Compound & Symmetry & Case & Theory & Electronic density of states near the Fermi level (within about 0.4 eV) [states/eV per atom] \\
\hline
MgPd2Cu & No. 123 & neutral vacancy on the Mg sublattice (V(Mg)), 32-atom supercell & r²SCAN+SOC & 0.266 \\